Calculated properties

Task: estimate the DFT (PBEsol) result for Mo substituting for Ta in Ta2Mn3Ge (space group R-3m) (1/8 substitution).
Answer: substitutional energy 0.61 eV

Task: estimate the DFT (r2SCAN) result for Co at a substitutional site in silicon (Si) (space group Ia-3) (1/64 substitution) (remark: doubtful).
Answer: substitutional energy 1.04 eV